First-principles data

According to r2SCAN+U, orthorhombic Fe$_3$V$_2$O$_8$ in Cmce, no. 64 has a rigidity modulus of 48 GPa and an E-modulus of 126 GPa.
At the r2SCAN+U+rVV10 level, orthorhombic CoSnWO$_6$ in Pbcn, no. 60 shows a volumetric mass density of 7.55 g/cc and an energy relative to competing phases of 82 meV/atom.
According to r2SCAN, orthorhombic Sr$_3$IrO$_5$ in Pnnm, no. 58 has a volumetric mass density of 6.76 g/cc, an energy relative to competing phases of 24 meV/atom, an energy of cohesion of 5.33 eV per atom and a DOS at E$_F$ of 0.23 per eV per atom.
At the r2SCAN+rVV10 level, Cs10CrAs14O4I2 in P1 (no spin) shows a computed band gap of 0.35 eV.
According to r2SCAN, monoclinic gadolinium orthosilicate in P2$_1$/c, no. 14 has an altermagnetic (AM) stabilisation energy ΔE = min(E$_{non}$-AM) − min(E$_{AM}$) of -0.1 meV per magnetic atom.
At the r2SCAN+rVV10 level, orthorhombic Ni$_3$InP$_5$ in Pmn2$_1$, no. 31 shows a volumetric mass density of 5.61 g/cc, an energy relative to competing phases of 75 meV/atom, an energy of cohesion of 4.28 eV per atom and a DOS at E$_F$ of 0.24 per eV per atom.
According to r2SCAN, Ag3GaSiO5 in P4/n has a computed band gap of 0.64 eV.
At the r2SCAN level, rhombohedral MgGa$_2$GeO$_6$ in R$\bar{3}$m, no. 166 shows a heat of formation of -2.03 eV per atom.
In experiments on CrAs (zincblende, F-43m), the saturation moment per atom is 1.5 μB (film, 300 K, epitaxial on GaAs(001), field in plane, SQUID magnetometry). According to r2SCAN, hexagonal chromium monoarsenide in P6$_3$/mmc, no. 194 has a net magnetic moment μ of 0.00 μ_B/atom.
At the r2SCAN level, triclinic BaCu$_4$N$_2$ in P$\bar{1}$, no. 2 shows a volumetric mass density of 6.71 g/cc, an energy relative to competing phases of 115 meV/atom, an energy of cohesion of 4.06 eV per atom and a DOS at E$_F$ of 0.32 per eV per atom.
According to r2SCAN, monoclinic FeRuSi$_2$ in P2$_1$, no. 4 has a volumetric mass density of 7.21 g/cc, an energy relative to competing phases of 28 meV/atom, an energy of cohesion of 5.53 eV per atom and a DOS at E$_F$ of 0.38 per eV per atom.
According to r2SCAN+rVV10, Zn3Fe2In4Te12 in I-42m has a bulk modulus of 32 GPa.